Computed values

crystal  symmetry  system  theory  remark  smallest nearest-neighbour separation between oxygen atoms [Å]  shortest O–Si distance [Å]  shortest O–Ti distance [Å]  smallest nearest-neighbour separation between silicon atoms [Å]  shortest Si–Ti distance [Å]  smallest nearest-neighbour separation between titanium atoms [Å]
TiSi  Pnma  randomly placed interstitial O atoms, 12.0 per 100 lattice sites  PBEsol  a cell changed shape, which a film might not allow  2.45  1.67  1.94  2.24  2.45  2.96